Calculated properties

Calculations on interstitial F in Ge4Se3S in P-1 (an ordered alloy) with r2SCAN+rVV10 yield a r_min(F–Ge), charge state q = +1 of 1.79 angstrom and a r_min(F–Ge), charge state q = -1 of 2.19 angstrom.

Calculations on a F-on-O substitution (FO) in alpha-quartz germania with DD-RSH-CAM yield a r_min(F–Ge), charge state q = +1 of 1.83 angstrom, a F dopant offset from the lattice site at q = +1 of 0.18 angstrom, a r_min(F–Ge), charge state q = -1 of 1.83 angstrom and a F dopant offset from the lattice site at q = -1 of 1.50 angstrom.